According to PW91, PbZrO₂Se (P4/mmm, No. 123) has a volume per atom of 19.3 Å^3/atom.
At the PBE+D3(BJ) level, TaMo₃Se₈ (P-6m2, No. 187) (biaxially strained by +0.8% in the (0001) plane) shows a volume per atom of 20.4 Å^3/atom.
At the MACE-MPA-0 (machine-learned potential) level, NiAu (P-6m2, No. 187) shows a volume per atom of 14.8 Å^3/atom.
At the rVV10 level, MoSn₄S₁₀ (P-3m1, No. 164) (under an applied pressure of 2 GPa) shows a volume per atom of 21.5 Å^3/atom.